Simulation summary

According to DFT-HSE06, neutral Ar in an interstitial position (Ar_i) in SrCa8Sb6 in R-3 (relative to the pure elements, supercell of 30 atoms) has a ΔEf of 1.3 eV. At the DFT (LDA) level, the (100) surface of Ti2Ag in I4/mmm (7.3 Å film) shows a work function φ of 3.8 eV. At the r²SCAN+D3(BJ) level, Ca2AgCu2 (010) in C2/c (film thickness 5.6 Å) (remark: doubtful) shows a N(E) within ~0.2 eV of EF of 0.443 states/eV per atom. At the DFT-r2SCAN level, Be substituting for Zn in ilmenite-type ZnGeO3 in R-3 (1 in 8) shows a cell parameter a of 4.934 angstrom, a unit-cell parameter c of 13.93 angstrom, a doped-site bond distance d_avg, averaged over the 3 nearest neighbours of 1.616 angstrom and a relative change in volume per atom of -0.703 %. At the DFT-r2SCAN level, Au substituting for Cu (Au_Cu) in SrNiCuSi in P-6m2 (1 out of 8) shows a N(E) within ~0.4 eV of EF of 0.461 states/eV per atom. At the SOGGA level, Pt2CuAl2 in P4/mbm shows a N(E) within ~0.4 eV of EF of 0.244 states/eV per atom. According to DFT-PBEsol, Fe5Pt3PdNi in P4mm has a net magnetization of 1.6 μB/atom. At the DFT-r2SCAN level, neutral Ta on the Mo site (Ta_Mo) (site 5 of 5) in TaWMo14 in P4/mmm (relative to the pure elements, supercell of 32 atoms) shows a ΔEf of -0.4 eV. According to rev-vdW-DF2, a 2D form of TaMo4Se10 in P1 (layer number N = 1) has a work function φ of 5.6 eV. According to DFT-PBEsol, C substituting for N in NaBa4B3N6 in Im-3m (1 in 12) has a substitution energy of 4.0 eV. At the DD-PBE0 level, Ru substituting for vanadium (Ru_V) in cubic ZrV2O7 in Pa-3 (1 out of 8) shows a net magnetic moment of the simulation cell (spin only) of 1 μB and a largest atomic spin magnetic moment of 0.592 μB. According to DFT-HSE06, Fr8Hg2As3P in Pm has an enthalpy of mixing ΔH_mix from the R-3m end members Fr4HgP2 and Fr4HgAs2 of 0.499 meV atom⁻¹.